{"compound": "InNaK₂P₂", "space_group": "Ibam", "method": "r2SCAN+rVV10", "electric field gradient Vzz at P [×10²¹ V/m²]": -5.99, "(Vxx − Vyy)/Vzz at the P site": 0.04}
{"compound": "FeCa₂B₁₀", "space_group": "Pbam", "method": "r2SCAN", "electric field gradient Vzz at Ca [×10²¹ V/m²]": 1.02, "(Vxx − Vyy)/Vzz at the Ca site": 0.70, "magnitude of the Ca quadrupole coupling constant [MHz]": 1.01, "highest ν_NQR(Ca) [MHz]": 0.205, "electric field gradient Vzz at Fe [×10²¹ V/m²]": -3.90, "(Vxx − Vyy)/Vzz at the Fe site": 0.86}
{"compound": "In₉Ag₂Y₃", "space_group": "Immm", "method": "r2SCAN", "electric field gradient Vzz at Ag [×10²¹ V/m²]": -1.24, "(Vxx − Vyy)/Vzz at the Ag site": 0.26}
{"compound": "RhPt5In2", "space_group": "Pbam", "method": "r2SCAN", "electric field gradient Vzz at Rh [×10²¹ V/m²]": -2.46, "(Vxx − Vyy)/Vzz at the Rh site": 0.16, "electric field gradient Vzz at In [×10²¹ V/m²]": 0.57, "(Vxx − Vyy)/Vzz at the In site": 0.30, "magnitude of the In quadrupole coupling constant [MHz]": 10.6, "highest ν_NQR(In) [MHz]": 1.75}
{"compound": "GaInPdBa", "space_group": "R3m", "method": "r2SCAN", "electric field gradient Vzz at Ga [×10²¹ V/m²]": 10.8, "(Vxx − Vyy)/Vzz at the Ga site": 0.00, "magnitude of the Ga quadrupole coupling constant [MHz]": 44.7, "highest ν_NQR(Ga) [MHz]": 22.3}
{"compound": "CaSb₂P", "space_group": "P4mm", "method": "r2SCAN+rVV10", "electric field gradient Vzz at Ca [×10²¹ V/m²]": 3.79, "(Vxx − Vyy)/Vzz at the Ca site": 0.00, "magnitude of the Ca quadrupole coupling constant [MHz]": 3.74, "highest ν_NQR(Ca) [MHz]": 0.801, "electric field gradient Vzz at P [×10²¹ V/m²]": 12.1, "(Vxx − Vyy)/Vzz at the P site": 0.00}
{"compound": "Ba2AgAuSb2", "space_group": "P-6m2", "method": "r2SCAN+rVV10", "electric field gradient Vzz at Ba [×10²¹ V/m²]": -1.07, "(Vxx − Vyy)/Vzz at the Ba site": 0.00, "magnitude of the Ba quadrupole coupling constant [MHz]": 6.13, "highest ν_NQR(Ba) [MHz]": 3.07, "electric field gradient Vzz at Ag [×10²¹ V/m²]": 19.2, "(Vxx − Vyy)/Vzz at the Ag site": 0.00}
{"compound": "C8H10Ag2N6O4S", "space_group": "C2/c", "method": "r2SCAN+rVV10", "electric field gradient Vzz at Ag [×10²¹ V/m²]": -10.3, "(Vxx − Vyy)/Vzz at the Ag site": 0.73, "electric field gradient Vzz at S [×10²¹ V/m²]": -0.40, "(Vxx − Vyy)/Vzz at the S site": 0.36, "magnitude of the S quadrupole coupling constant [MHz]": 0.664, "highest ν_NQR(S) [MHz]": 0.339}